Simulation summary

Calculations on C_O in periclase (MgO) (charge +4, atom: Mg with 5 O at 1.94 to 2.17 Å and 1 C at 2.14 Å, 2.1 Å from the defect) with PBEsol ΔSCF on r²SCAN geometries (remark: such values missed their lab check, which had only other elements; the frozen core may make Mg's shifts 10 to 20% too large) yield a Mg 2p core-level shift (CLS) referenced to the ideal bulk crystal of 1.80 eV.